First-principles data

YHf2In4 (I4/mmm)
functional: r2SCAN+rVV10
mass density: 9.40 g/cm³
energy relative to competing phases: 149 meV atom⁻¹
cohesive energy of the solid: 4.31 eV atom⁻¹
electronic density of states at the Fermi level N(E_F): 0.52 per eV per atom

TiVN (P4/nmm)
functional: DFT-r2SCAN
mass density: 5.69 g/cm³
energy relative to competing phases: -17 meV atom⁻¹
cohesive energy of the solid: 6.06 eV atom⁻¹
electronic density of states at the Fermi level N(E_F): 0.43 per eV per atom